{"formula": "Ca2NH", "sg": "Pnma", "xc": "revTPSS", "enthalpy of formation [eV/atom]": -0.85}
{"formula": "rhombohedral Cu2TeBr", "sg": "R3m", "xc": "rev-vdW-DF2", "enthalpy of formation [eV/atom]": -0.12}
{"formula": "AgNbO3", "sg": "R-3", "xc": "r²SCAN+rVV10", "enthalpy of formation [eV/atom]": -2.11}
{"formula": "tetragonal Co7AsP3", "sg": "I4/mmm", "xc": "r2SCAN", "enthalpy of formation [eV/atom]": -0.37}
{"formula": "AlPO4-31", "sg": "R-3", "xc": "r2SCAN", "enthalpy of formation [eV/atom]": -2.84, "expt.": "AlPO4 (phase not stated): formation enthalpy = -1733.8 kJ/mol (single crystal, 298 K)"}
{"formula": "K2Zn(N3)N", "sg": "P2/m", "xc": "r²SCAN+rVV10", "enthalpy of formation [eV/atom]": -0.09}
{"formula": "tetragonal Cs2ZnTe2", "sg": "P42/mcm", "xc": "r²SCAN+rVV10", "enthalpy of formation [eV/atom]": -1.05}
{"formula": "trigonal CsTh2As2P", "sg": "P3m1", "xc": "r²SCAN+rVV10", "enthalpy of formation [eV/atom]": -1.33}